Relaxed structures from a DFT study of Al on Ge's site at the Lomer edge dislocation in Ge (Fd-3m)

They can include metastable forms and reference structures, such as a clean host or a free molecule. Learned potentials proposed many of the starting structures, and made any amorphous part.

The defect in the dipole's cell (AlGe559, charge -1), relaxed in r2SCAN:
560
Lattice="19.962 -20.1924 -2.0262 19.9653 20.1924 1.9898 0 0 16.0607" pbc="T T T"
Ge 20.046 -18.037 -0.018
Ge 22.151 -16.592 -0.021
Ge 18.17 -16.55 -0.018
Ge 20.487 -12.271 -0.019
Ge 24.499 -12.271 -0.024
Ge 16.584 -12.21 -0.014
Ge 12.655 -12.086 -0.013
Ge 10.642 -10.763 -0.01
Ge 14.659 -10.764 -0.014
Ge 18.557 -10.793 -0.016
Ge 22.497 -10.821 -0.022
Ge 26.568 -10.847 -0.025
Ge 8.642 -6.772 -0.007
Ge 12.638 -6.771 -0.012
Ge 16.516 -6.608 -0.014
Ge 20.391 -6.491 -0.019
Ge 24.425 -6.451 -0.024
Ge 28.559 -6.306 -0.027
Ge 32.665 -6.307 -0.028
Ge 10.639 -5.476 -0.01
Ge 6.773 -5.269 -0.007
Ge 14.503 -5.265 -0.012
Ge 18.352 -5.056 -0.017
Ge 22.332 -5.033 -0.021
Ge 26.399 -4.956 -0.025
Ge 34.829 -4.963 -0.031
Ge 30.612 -4.775 -0.028
Ge 9.396 -1.312 -0.009
Ge 11.888 -1.312 -0.01
Ge 1.604 -0.751 -0.001
Ge 5.635 -0.824 -0.003
Ge 15.651 -0.82 -0.016
Ge 19.684 -0.745 -0.018
Ge 23.725 -0.693 -0.021
Ge 37.493 -0.694 -0.035
Ge 27.83 -0.555 -0.025
Ge 33.392 -0.554 -0.032
Ge 19.684 -19.446 1.99
Ge 22.333 -15.157 1.987
Ge 18.353 -15.132 1.99
Ge 20.392 -13.699 1.988
Ge 24.423 -13.738 1.984
Ge 16.516 -13.581 1.993
Ge 10.647 -9.426 1.997
Ge 14.661 -9.423 1.994
Ge 18.557 -9.397 1.992
Ge 22.497 -9.368 1.985
Ge 26.567 -9.342 1.982
Ge 30.603 -9.333 1.98
Ge 8.635 -8.106 1.999
Ge 12.657 -8.102 1.996
Ge 16.585 -7.979 1.993
Ge 20.485 -7.918 1.989
Ge 24.497 -7.919 1.984
Ge 28.578 -7.826 1.981
Ge 10.641 -4.174 1.998
Ge 6.865 -3.906 1.999
Ge 14.417 -3.904 1.996
Ge 18.169 -3.639 1.99
Ge 22.152 -3.599 1.987
Ge 26.268 -3.493 1.983
Ge 34.957 -3.497 1.976
Ge 30.613 -3.238 1.979
Ge 8.867 -2.6 1.998
Ge 12.413 -2.601 1.997
Ge 5.184 -2.222 2.003
Ge 16.094 -2.218 1.992
Ge 20.046 -2.153 1.99
Ge 24.068 -2.111 1.987
Ge 37.157 -2.116 1.972
Ge 28.24 -1.97 1.983
Ge 32.985 -1.972 1.976
Ge 8.274 1.97 2.001
Ge 13.014 1.971 1.994
Ge 4.104 2.11 2.005
Ge 17.185 2.114 1.99
Ge 21.206 2.158 1.987
Ge 25.156 2.22 1.985
Ge 36.061 2.223 1.974
Ge 28.838 2.6 1.979
Ge 32.382 2.6 1.979
Ge 10.642 3.239 1.998
Ge 6.301 3.495 2.001
Ge 14.984 3.495 1.995
Ge 19.1 3.605 1.991
Ge 23.083 3.645 1.988
Ge 26.835 3.903 1.981
Ge 34.383 3.907 1.977
Ge 30.61 4.174 1.979
Ge 8.62 7.828 1.999
Ge 12.673 7.829 1.996
Ge 16.754 7.913 1.985
Ge 20.767 7.932 1.989
Ge 24.671 7.97 1.974
Ge 28.595 8.104 1.981
Ge 10.645 9.336 1.998
Ge 14.686 9.344 1.997
Ge 18.74 9.369 2.007
Ge 22.712 9.396 1.997
Ge 26.59 9.425 1.985
Ge 24.725 13.583 1.992
Ge 16.844 13.737 2.002
Ge 20.874 13.702 1.996
Ge 22.888 15.141 1.969
Ge 18.941 15.16 1.973
Ge 20.046 -18.036 3.997
Ge 22.152 -16.591 3.994
Ge 18.17 -16.549 3.997
Ge 20.487 -12.27 3.996
Ge 24.499 -12.271 3.991
Ge 16.584 -12.209 4.001
Ge 12.655 -12.085 4.003
Ge 10.641 -10.763 4.005
Ge 14.659 -10.764 4.001
Ge 18.557 -10.792 3.999
Ge 22.497 -10.821 3.993
Ge 26.568 -10.847 3.99
Ge 8.642 -6.772 4.006
Ge 12.638 -6.771 4.003
Ge 16.516 -6.608 4.001
Ge 20.391 -6.491 3.996
Ge 24.425 -6.451 3.991
Ge 28.558 -6.306 3.988
Ge 32.665 -6.307 3.985
Ge 10.639 -5.475 4.005
Ge 6.773 -5.269 4.006
Ge 14.503 -5.265 4.003
Ge 18.352 -5.056 3.998
Ge 22.332 -5.033 3.995
Ge 26.399 -4.956 3.99
Ge 34.829 -4.962 3.983
Ge 30.612 -4.775 3.987
Ge 9.396 -1.312 4.005
Ge 11.888 -1.312 4.005
Ge 1.604 -0.751 4.011
Ge 5.635 -0.824 4.009
Ge 15.651 -0.82 4
Ge 19.684 -0.745 3.998
Ge 23.725 -0.692 3.994
Ge 37.493 -0.694 3.979
Ge 27.83 -0.555 3.991
Ge 33.392 -0.554 3.983
Ge 7.862 0.554 4.008
Ge 13.421 0.555 4.002
Ge 3.759 0.692 4.013
Ge 17.526 0.697 3.998
Ge 21.568 0.75 3.995
Ge 25.602 0.824 3.993
Ge 35.62 0.824 3.981
Ge 29.365 1.311 3.987
Ge 31.857 1.312 3.987
Ge 10.646 4.777 4.006
Ge 6.435 4.958 4.009
Ge 14.857 4.958 4.002
Ge 18.922 5.04 3.998
Ge 22.898 5.063 3.994
Ge 26.747 5.265 3.989
Ge 34.469 5.269 3.985
Ge 30.609 5.476 3.987
Ge 8.593 6.309 4.007
Ge 12.697 6.309 4.004
Ge 16.826 6.455 4.001
Ge 20.861 6.502 3.997
Ge 24.738 6.61 3.991
Ge 28.611 6.773 3.989
Ge 32.605 6.776 3.985
Ge 18.76 10.823 4
Ge 22.681 10.789 3.993
Ge 26.597 10.77 3.99
Ge 14.676 10.854 4.003
Ge 16.753 12.249 4.001
Ge 24.659 12.191 3.991
Al 20.762 12.277 3.997
Ge 12.664 12.364 4.004
Ge 23.082 16.54 3.994
Ge 19.105 16.579 3.998
Ge 21.206 18.031 3.995
Ge 19.684 -19.442 6.006
Ge 22.333 -15.156 6.002
Ge 18.353 -15.13 6.005
Ge 20.392 -13.698 6.003
Ge 24.424 -13.738 5.999
Ge 16.516 -13.58 6.008
Ge 10.639 -9.426 6.012
Ge 14.658 -9.423 6.009
Ge 18.557 -9.398 6.007
Ge 22.498 -9.368 6
Ge 26.57 -9.342 5.997
Ge 30.612 -9.333 5.994
Ge 8.625 -8.104 6.013
Ge 12.652 -8.102 6.01
Ge 16.583 -7.979 6.008
Ge 20.486 -7.919 6.004
Ge 24.499 -7.919 5.999
Ge 28.584 -7.826 5.996
Ge 10.642 -4.174 6.013
Ge 6.866 -3.905 6.012
Ge 14.418 -3.904 6.011
Ge 18.169 -3.639 6.005
Ge 22.152 -3.599 6.002
Ge 26.268 -3.493 5.998
Ge 34.954 -3.495 5.99
Ge 30.612 -3.238 5.994
Ge 8.868 -2.6 6.013
Ge 12.414 -2.601 6.012
Ge 5.194 -2.212 6.023
Ge 16.094 -2.218 6.007
Ge 20.046 -2.153 6.005
Ge 24.068 -2.11 6.002
Ge 37.146 -2.102 5.993
Ge 28.24 -1.97 5.998
Ge 32.983 -1.97 5.991
Ge 8.274 1.971 6.016
Ge 13.014 1.971 6.01
Ge 4.105 2.111 6.019
Ge 17.186 2.114 6.006
Ge 21.206 2.158 6.003
Ge 25.156 2.22 6
Ge 36.061 2.223 5.989
Ge 28.838 2.6 5.995
Ge 32.382 2.6 5.994
Ge 10.642 3.24 6.013
Ge 6.302 3.495 6.016
Ge 14.984 3.495 6.01
Ge 19.1 3.605 6.005
Ge 23.083 3.645 6.002
Ge 26.835 3.903 5.997
Ge 34.383 3.908 5.992
Ge 30.61 4.175 5.994
Ge 8.62 7.828 6.015
Ge 12.673 7.829 6.013
Ge 16.753 7.912 6.018
Ge 20.767 7.933 6.002
Ge 24.671 7.97 6.008
Ge 28.595 8.104 5.997
Ge 10.645 9.336 6.013
Ge 14.686 9.344 6.009
Ge 18.739 9.369 5.991
Ge 22.712 9.395 5.988
Ge 26.59 9.425 5.996
Ge 24.725 13.582 5.99
Ge 16.844 13.737 6
Ge 20.873 13.702 5.998
Ge 22.889 15.14 6.018
Ge 18.94 15.16 6.022
Ge 20.047 -18.032 8.012
Ge 22.152 -16.589 8.009
Ge 18.17 -16.546 8.013
Ge 20.487 -12.27 8.011
Ge 24.5 -12.27 8.007
Ge 16.583 -12.209 8.016
Ge 12.653 -12.085 8.018
Ge 10.639 -10.762 8.02
Ge 14.658 -10.763 8.017
Ge 18.557 -10.792 8.014
Ge 22.497 -10.82 8.008
Ge 26.569 -10.847 8.005
Ge 8.641 -6.773 8.021
Ge 12.637 -6.771 8.018
Ge 16.515 -6.608 8.016
Ge 20.392 -6.491 8.011
Ge 24.426 -6.451 8.006
Ge 28.56 -6.306 8.003
Ge 32.665 -6.307 8
Ge 10.638 -5.476 8.02
Ge 6.777 -5.265 8.021
Ge 14.503 -5.266 8.018
Ge 18.352 -5.057 8.013
Ge 22.333 -5.034 8.01
Ge 26.399 -4.956 8.005
Ge 34.824 -4.957 7.998
Ge 30.612 -4.775 8.002
Ge 9.396 -1.312 8.02
Ge 11.888 -1.312 8.02
Ge 5.64 -0.818 8.028
Ge 15.651 -0.82 8.015
Ge 1.604 -0.746 8.028
Ge 19.684 -0.745 8.013
Ge 23.725 -0.693 8.01
Ge 37.49 -0.685 7.998
Ge 27.83 -0.555 8.006
Ge 33.391 -0.553 7.998
Ge 7.866 0.557 8.025
Ge 13.421 0.555 8.017
Ge 3.761 0.695 8.028
Ge 17.526 0.696 8.013
Ge 21.568 0.75 8.01
Ge 25.601 0.823 8.008
Ge 35.617 0.83 7.999
Ge 29.365 1.312 8.002
Ge 31.857 1.313 8.002
Ge 10.646 4.776 8.021
Ge 6.436 4.958 8.024
Ge 14.853 4.953 8.021
Ge 18.921 5.037 8.014
Ge 22.898 5.06 8.01
Ge 26.751 5.26 8.008
Ge 34.469 5.27 7.999
Ge 30.609 5.476 8.002
Ge 8.593 6.309 8.022
Ge 12.696 6.308 8.02
Ge 16.822 6.447 8.019
Ge 20.86 6.499 8.006
Ge 24.742 6.602 8.011
Ge 28.611 6.772 8.004
Ge 32.605 6.777 8
Ge 14.693 10.85 8.016
Ge 18.767 10.824 8.003
Ge 22.686 10.795 7.997
Ge 26.586 10.767 8.003
Ge 24.66 12.213 8
Ge 16.763 12.273 8.011
Ge 20.768 12.297 8.008
Ge 12.677 12.366 8.018
Ge 19.093 16.601 8.016
Ge 23.093 16.56 8.012
Ge 21.207 18.037 8.012
Ge 19.684 -19.441 10.018
Ge 22.333 -15.156 10.018
Ge 18.353 -15.13 10.021
Ge 20.392 -13.698 10.019
Ge 24.424 -13.738 10.014
Ge 16.515 -13.58 10.024
Ge 10.639 -9.426 10.028
Ge 14.657 -9.423 10.024
Ge 18.557 -9.397 10.022
Ge 22.498 -9.368 10.016
Ge 26.571 -9.342 10.013
Ge 30.612 -9.333 10.01
Ge 8.625 -8.103 10.03
Ge 12.652 -8.102 10.026
Ge 16.583 -7.979 10.024
Ge 20.486 -7.919 10.019
Ge 24.5 -7.919 10.014
Ge 28.584 -7.826 10.011
Ge 10.641 -4.174 10.028
Ge 6.867 -3.905 10.03
Ge 14.417 -3.904 10.026
Ge 18.169 -3.639 10.02
Ge 22.153 -3.599 10.017
Ge 26.268 -3.494 10.013
Ge 34.955 -3.495 10.006
Ge 30.613 -3.239 10.01
Ge 8.868 -2.599 10.028
Ge 12.413 -2.602 10.027
Ge 5.191 -2.217 10.033
Ge 16.094 -2.219 10.022
Ge 20.046 -2.154 10.02
Ge 24.068 -2.111 10.017
Ge 37.151 -2.108 10.002
Ge 28.24 -1.97 10.013
Ge 32.983 -1.97 10.006
Ge 8.277 1.973 10.031
Ge 13.013 1.969 10.026
Ge 4.105 2.114 10.035
Ge 17.185 2.113 10.021
Ge 21.206 2.157 10.018
Ge 25.156 2.219 10.016
Ge 36.059 2.229 10.004
Ge 28.839 2.598 10.012
Ge 32.383 2.601 10.01
Ge 10.643 3.241 10.029
Ge 6.303 3.496 10.031
Ge 14.982 3.493 10.027
Ge 19.1 3.603 10.021
Ge 23.082 3.643 10.017
Ge 26.837 3.9 10.015
Ge 34.382 3.912 10.008
Ge 30.609 4.174 10.01
Ge 8.622 7.829 10.03
Ge 12.675 7.828 10.027
Ge 16.758 7.921 10.023
Ge 20.767 7.923 10.017
Ge 24.664 7.981 10.013
Ge 28.593 8.104 10.011
Ge 10.648 9.336 10.028
Ge 14.688 9.346 10.024
Ge 18.757 9.376 10.015
Ge 22.694 9.406 10.009
Ge 26.589 9.428 10.012
Ge 24.732 13.582 10.01
Ge 16.835 13.738 10.021
Ge 20.862 13.695 10.024
Ge 22.898 15.137 10.015
Ge 18.925 15.16 10.02
Ge 20.047 -18.036 12.028
Ge 22.152 -16.591 12.024
Ge 18.17 -16.549 12.027
Ge 20.487 -12.27 12.027
Ge 24.5 -12.27 12.022
Ge 16.583 -12.209 12.032
Ge 12.653 -12.085 12.034
Ge 10.639 -10.762 12.036
Ge 14.658 -10.763 12.032
Ge 18.557 -10.792 12.03
Ge 22.497 -10.82 12.024
Ge 26.569 -10.847 12.02
Ge 8.641 -6.773 12.038
Ge 12.637 -6.771 12.034
Ge 16.515 -6.608 12.032
Ge 20.391 -6.491 12.026
Ge 24.426 -6.451 12.022
Ge 28.56 -6.306 12.019
Ge 32.665 -6.307 12.017
Ge 10.638 -5.475 12.036
Ge 6.777 -5.265 12.039
Ge 14.503 -5.266 12.033
Ge 18.352 -5.057 12.028
Ge 22.333 -5.034 12.025
Ge 26.399 -4.956 12.021
Ge 34.824 -4.957 12.015
Ge 30.612 -4.775 12.018
Ge 9.396 -1.312 12.036
Ge 11.888 -1.314 12.035
Ge 5.64 -0.818 12.038
Ge 15.65 -0.821 12.03
Ge 1.604 -0.746 12.043
Ge 19.684 -0.746 12.028
Ge 23.725 -0.694 12.025
Ge 37.491 -0.685 12.007
Ge 27.83 -0.556 12.021
Ge 33.392 -0.554 12.014
Ge 7.866 0.557 12.037
Ge 13.42 0.552 12.032
Ge 3.761 0.695 12.042
Ge 17.526 0.695 12.028
Ge 21.568 0.748 12.025
Ge 25.601 0.822 12.023
Ge 35.617 0.83 12.009
Ge 29.367 1.308 12.017
Ge 31.859 1.312 12.017
Ge 10.647 4.777 12.037
Ge 6.436 4.959 12.04
Ge 14.857 4.958 12.033
Ge 18.922 5.037 12.028
Ge 22.899 5.06 12.025
Ge 26.746 5.266 12.019
Ge 34.468 5.271 12.016
Ge 30.608 5.477 12.017
Ge 8.594 6.309 12.037
Ge 12.698 6.309 12.035
Ge 16.829 6.456 12.032
Ge 20.861 6.498 12.027
Ge 24.735 6.612 12.021
Ge 28.61 6.774 12.019
Ge 32.604 6.777 12.016
Ge 14.691 10.849 12.033
Ge 18.759 10.82 12.03
Ge 22.692 10.793 12.023
Ge 26.587 10.766 12.021
Ge 24.663 12.215 12.021
Ge 16.759 12.274 12.031
Ge 20.765 12.277 12.026
Ge 12.677 12.366 12.035
Ge 23.085 16.55 12.025
Ge 19.102 16.592 12.029
Ge 21.207 18.038 12.025
Ge 19.684 -19.446 14.035
Ge 22.333 -15.158 14.033
Ge 18.353 -15.132 14.036
Ge 20.392 -13.699 14.033
Ge 24.423 -13.739 14.029
Ge 16.516 -13.581 14.039
Ge 10.639 -9.426 14.043
Ge 14.658 -9.423 14.04
Ge 18.557 -9.397 14.037
Ge 22.498 -9.368 14.031
Ge 26.57 -9.342 14.028
Ge 30.612 -9.333 14.026
Ge 8.625 -8.104 14.046
Ge 12.652 -8.102 14.042
Ge 16.583 -7.979 14.039
Ge 20.486 -7.919 14.034
Ge 24.5 -7.919 14.03
Ge 28.584 -7.826 14.027
Ge 10.641 -4.174 14.044
Ge 6.866 -3.904 14.048
Ge 14.418 -3.904 14.041
Ge 18.169 -3.639 14.035
Ge 22.152 -3.599 14.032
Ge 26.268 -3.493 14.028
Ge 34.954 -3.496 14.023
Ge 30.612 -3.238 14.025
Ge 8.868 -2.6 14.044
Ge 12.414 -2.601 14.043
Ge 5.194 -2.211 14.043
Ge 16.094 -2.218 14.038
Ge 20.046 -2.154 14.035
Ge 24.068 -2.111 14.032
Ge 37.146 -2.102 14.011
Ge 28.24 -1.971 14.029
Ge 32.983 -1.971 14.021
Ge 8.274 1.97 14.047
Ge 13.013 1.969 14.039
Ge 17.185 2.113 14.035
Ge 21.206 2.156 14.032
Ge 25.156 2.219 14.03
Ge 36.061 2.223 14.02
Ge 28.84 2.597 14.023
Ge 32.383 2.6 14.025
Ge 10.642 3.239 14.043
Ge 6.302 3.495 14.046
Ge 14.983 3.493 14.039
Ge 19.1 3.603 14.036
Ge 23.082 3.643 14.033
Ge 26.837 3.9 14.024
Ge 34.384 3.907 14.023
Ge 30.61 4.174 14.024
Ge 8.622 7.829 14.045
Ge 12.675 7.828 14.043
Ge 16.758 7.921 14.04
Ge 20.767 7.923 14.036
Ge 24.664 7.981 14.03
Ge 28.593 8.105 14.027
Ge 10.648 9.336 14.044
Ge 14.688 9.346 14.043
Ge 18.757 9.376 14.044
Ge 22.694 9.406 14.037
Ge 26.589 9.428 14.03
Ge 24.732 13.582 14.032
Ge 16.836 13.738 14.042
Ge 20.862 13.695 14.03
Ge 22.898 15.137 14.033
Ge 18.925 15.161 14.036
Ge 4.105 2.111 14.051
Ge 13.421 0.555 16.047
Ge 17.526 0.696 16.044
Ge 21.568 0.75 16.04
Ge 25.602 0.823 16.038
Ge 35.62 0.824 16.027
Ge 29.365 1.311 16.032
Ge 31.858 1.311 16.032
Ge 14.853 4.954 16.044
Ge 18.921 5.037 16.042
Ge 22.898 5.061 16.039
Ge 26.751 5.26 16.03
Ge 34.469 5.269 16.03
Ge 30.61 5.476 16.032
Ge 12.696 6.308 16.05
Ge 16.823 6.447 16.044
Ge 20.86 6.499 16.047
Ge 24.742 6.603 16.032
Ge 28.611 6.772 16.034
Ge 32.605 6.776 16.03
Ge 22.686 10.796 16.049
Ge 26.586 10.767 16.039
Ge 24.66 12.214 16.043
Ge 20.768 12.298 16.045
Ge 19.094 16.601 16.041
Ge 23.094 16.561 16.037
Ge 21.207 18.037 16.038
Ge 7.862 0.554 16.054
Ge 3.759 0.692 16.058
Ge 10.646 4.776 16.051
Ge 6.435 4.958 16.054
Ge 8.593 6.308 16.052
Ge 18.768 10.824 16.056
Ge 14.693 10.85 16.051
Ge 16.763 12.273 16.052
Ge 12.677 12.366 16.051
